Calculated properties

Formula; Space group; Case; Method; max. atomic spin moment ms [μB]
V₃CrO₈; Cmmm; (001) in-plane biaxial strain of +1%; HSE06; 2.314